formula & symmetry & case & functional & remark & E_form [eV] \\
\hline
CdZn5O6 & C222 & neutral O vacancy (next to 1 Cd and 3 Zn), 24-atom cell, from the pure elements & MS-B86bl & doubtful: it includes the strain energy of another functional's geometry & 2.7 \\
tetragonal Pb2Zr6O & P4/mnc & neutral point defect O(i), 36-atom supercell, referenced to the pure elements & r2SCAN+rVV10 & - & -3.1 \\